Compound & Space group & System & Functional & Remark & Result \\
\hline
FeIr$_{2}$ & P-3m1 & ↑↑↓ & AM05 & - & largest atomic spin magnetic moment 2.453 Bohr magnetons \\
CuS2C2O6F6 & P-1 & -0.5% uniaxial strain along [010] & r2SCAN+D3(BJ) & - & largest atomic spin magnetic moment 0.743 Bohr magnetons; strain energy 0.157 meV atom⁻¹; σ (uniaxial, tension positive) -0.176 GPa \\
Eu$_{2}$Zn$_{7}$Al & P-4m2 & - & r²SCAN & - & largest atomic spin magnetic moment 6.445 Bohr magnetons \\
ErAlH$_{6}$ & R-3m & - & LDA & - & largest atomic spin magnetic moment 2.674 Bohr magnetons \\
C$_{8}$H$_{28}$F$_{6}$N$_{2}$O$_{4}$V$_{2}$ & P-1 & at p = 2 GPa & HSE06+D3(BJ) & - & largest atomic spin magnetic moment 1.047 Bohr magnetons \\
Ba$_{2}$MnSe$_{4}$ & Fmmm & uniaxial [100] strain of -2% & r²SCAN & not the ground state & largest atomic spin magnetic moment 3.442 Bohr magnetons; strain energy 1.816 meV atom⁻¹; σ (uniaxial, tension positive) -1.197 GPa \\
Mo$_{2}$CrN & P6$_{3}$/mmc & - & WC & doubtful: the result may owe much to the strain of another method's geometry & largest atomic spin magnetic moment 2.089 Bohr magnetons \\
Mn$_{4}$HgO$_{5}$ & I4/m & FM spin arrangement & HSE & - & largest atomic spin magnetic moment 4.539 Bohr magnetons \\
Na$_{3}$PuO$_{4}$ & Fmmm & +3.6% equibiaxial strain in (001), other strain components zero & SOGGA & - & largest atomic spin magnetic moment 3.313 Bohr magnetons \\
alpha-oxygen (O) & - & C2/m symmetry prior to optimization & DD-r2SCANH & - & largest atomic spin magnetic moment 0.869 Bohr magnetons \\
Gd2CN2O2 & P-3m1 & on the lattice of Ho2CN2O2 & rVV10+U+SOC & - & largest atomic spin magnetic moment 6.787 Bohr magnetons; maximum absolute local orbital moment 0.007 Bohr magnetons \\
CoB2O4 & C2/c & spins parallel & GGA-PBEsol & - & largest atomic spin magnetic moment 2.571 Bohr magnetons \\
CdFeC$_{2}$O$_{6}$ & R-3 & alternating spin-up and spin-down (10-11) planes & GGA-PBEsol & - & largest atomic spin magnetic moment 3.437 Bohr magnetons \\
La₂MnAlSe₆ (lanthanum manganese aluminum selenide) & Fm-3m & - & HSE & - & largest atomic spin magnetic moment 4.097 Bohr magnetons \\
CoGa2S4 & I-4 & spins up-up-down & PBEsol+SOC & - & largest atomic spin magnetic moment 2.103 Bohr magnetons; maximum absolute local orbital moment 0.144 Bohr magnetons; relative energy vs. the run started with all spins parallel -9.872 meV per Co atom \\
CsMnFeCl$_{6}$ & P312 & - & HSE12s & not the ground state & largest atomic spin magnetic moment 4.659 Bohr magnetons \\
Fe3GaZn2 & P4/mmm & - & PBEsol+SOC & - & largest atomic spin magnetic moment 2.238 Bohr magnetons; maximum absolute local orbital moment 0.088 Bohr magnetons \\
Li$_{14}$Mn$_{2}$O$_{9}$ & P-3 & biaxially strained by +1% in the (0001) plane & SCAN+rVV10 & - & largest atomic spin magnetic moment 4.293 Bohr magnetons \\
Na$_{3}$Mn$_{2}$BiO$_{6}$ & C2 & biaxially strained by +0.75% in the (001) plane & GGA-PBEsol & - & largest atomic spin magnetic moment 3.471 Bohr magnetons; strain energy 0.831 meV atom⁻¹; ⟨σ$_{∥}$⟩ (tension positive) 1.711 GPa \\
NiTa2Cl12 & P-1 & -1.2% uniaxial strain along [100] & LDA & - & largest atomic spin magnetic moment 1.346 Bohr magnetons \\
BaCoF$_{6}$ & R-3m & - & HISS & - & largest atomic spin magnetic moment 3.685 Bohr magnetons \\
Sr$_{2}$NiF$_{6}$ & P-3m1 & - & MN15 & - & largest atomic spin magnetic moment 1.752 Bohr magnetons \\
CrSCl & Pmmn & -0.5% biaxial strain in the (001) plane & LDA & - & largest atomic spin magnetic moment 2.706 Bohr magnetons; magnetocrystalline anisotropy energy (MAE, easy axis positive) -0.016 meV atom⁻¹; magneto-crystalline anisotropy energy (MAE) per volume (positive values favour an easy axis) -0.130 MJ/m³; orbital moment m$_{orb}$ of the most strongly magnetic element -0.029 Bohr magnetons \\
Rb$_{2}$LiCrI$_{6}$ & P-3m1 & - & PBEsol+SOC & - & largest atomic spin magnetic moment 3.023 Bohr magnetons; maximum absolute local orbital moment 0.078 Bohr magnetons \\